First-principles data

With DFT (r2SCAN), we obtain for SnGe (space group C2/m) a density of 5.53 g/cm³, an energy above competing phases of 35 meV/atom, a cohesive energy of 3.54 eV/atom and a states at Fermi level of 0.01 per eV per atom.

Calculations on monoclinic Ag$_{2}$HfSiO$_{5}$ (space group P2$_{1}$/c) with r²SCAN+rVV10 yield a density of 7.41 g/cm³, an energy above competing phases of 43 meV/atom and a cohesive energy of 5.91 eV/atom.

Calculations on monoclinic CaZn$_{2}$O$_{3}$ (space group Cc) with DFT (r2SCAN) yield a density of 4.61 g/cm³, an energy above competing phases of 57 meV/atom and a cohesive energy of 4.37 eV/atom.

Calculations on monoclinic KNi$_{2}$O$_{4}$ (space group P2$_{1}$/m) with r²SCAN+U yield a density of 4.19 g/cm³.